Q: What does RPBE//rev-vdW-DF2 give for the reaction Ru(C6H6)(chd)* + O* → Ru(chd)* + cyclo[CH(O)CHCHCHCHCH]* on Ru(0001) precovered with 7.5 O per nm² (1.59 nm² cell, chd: 1,3-cyclohexadiene) (remark: the path may rise further; only an estimate, as no saddle converged)?
A: The reaction barrier referenced to the separately adsorbed reactants is 1.13 eV.